DFT results

When the C_Ge–Bi_Ge pair in diamond-cubic germanium (Fd-3m) (at the measured lattice, charge 0, spin 1/2, about C3v symmetry, nucleus: Ge with 3 Ge at 2.43 Å and 1 Bi at 2.72 Å, 4.47 Å from the atom with the most spin, mean of 3 alike) is calculated with PBEsol on HSE06 geometries (remark: the isotropic part lacks core polarization), the isotropic ⁷³Ge hyperfine coupling a is -13.8 MHz and the axial ⁷³Ge hyperfine coupling b (A∥ = a + 2b) is -2.68 MHz.